When electrons in the conduction band of GeP4SiZn2 (I-4, tetragonal) is calculated with r²SCAN with spin–orbit coupling, the Seebeck coefficient at 600 K (doping 1e+18 per cm³) is -548 μV/K, the Seebeck coefficient at 600 K (doping 1e+19 per cm³) is -353 μV/K, the Seebeck coefficient at 600 K (doping 1e+20 per cm³) is -180 μV/K and the Seebeck coefficient at 600 K (doping 1e+21 per cm³) is -87 μV/K. We ran r²SCAN on AsSeTb (Pnma, orthorhombic) (for T = 600 K) and found that its median free path (heat carriers) is 9.0 nm, its median speed (heat carriers) is 2.1 km/s and its median lifetime (heat carriers) is 4.5 ps. When AlGaP2 (R3m, rhombohedral) is calculated with r²SCAN with spin–orbit coupling, the undoped carriers of each sign (900 K) is 1.3e+15 per cm³. When Pt2Si2Sn (P63/mmc, hexagonal) is calculated with r²SCAN, the electron phonon coupling lambda is 0.41, the three lowest branches share of lambda is 27 %, the superconducting temperature is 0.28 K, the superconducting temperature anisotropic is 0.41 K, the superconducting temperature by McMillan's formula is 0.35 K and the superconducting temperature by Allen and Dynes formula is 0.35 K.